1. the gas-phase dissociative electron attachment e⁻ + ZnMe(SMe) → ZnMe + SMe⁻: B2GP-PLYP-D3(BJ)//ωB97X-D3(BJ) (remark: not checked against measurements) thermochemical onset at 0 K 1.63 eV
2. hafnium oxide (Pca2₁), (Va_O–Va_Hf) defect complex, charge -1, spin 1/2, on the O site with 3 Hf at a mean 2.10 Å, about C1 symmetry, nucleus: O with 3 Hf at 2.08 to 2.71 Å and 1 O at 2.22 Å, with the most spin: hybrid DFT (HSE06) (remark: this charge is never the stable one; the electron may be partly the host's own) smallest-magnitude principal value of the ¹⁷O hyperfine tensor 64.1 MHz, ¹⁷O principal hyperfine coupling constant (middle by magnitude) 65.9 MHz, oxygen-17 hyperfine interaction tensor eigenvalue farthest from zero -262 MHz, core spin-polarisation contribution to A_iso(¹⁷O) 93.8 MHz
3. clean (110) facet of W, bis(tert-butylimido)bis(dimethylamido)molybdenum adsorbed on a full inhibitor layer of bis(dimethylamino)dimethylsilane (bound by SiMe2(NMe2)2 → SiC4H12N* + C2H6N*; 1.3 per nm²), less one molecule per cell,, 10 Pa gas pressure, 1.48 nm² cell: transition-state theory on optB88-vdW//r2SCAN+rVV10 (remark: not checked against measurements; with estimated vibrations) log10 of the equilibrium site occupancy (fraction of sites) by the intact molecule at 250 °C, neglecting reactions -4.7
4. gas-phase abstraction Ir(MeCp)(cod) + CH3 → Ir(cyclo[C(CH2)CHCHCHCH])(cod) + CH4, cod: 1,5-cyclooctadiene: r2SCAN-D4//ωB97X-D3(BJ) (remark: the same calculation in ωB97M-V missed its lab check on activation energies) enthalpy barrier at 298 K with respect to the free reactants on the doublet potential energy surface 26.5 kJ/mol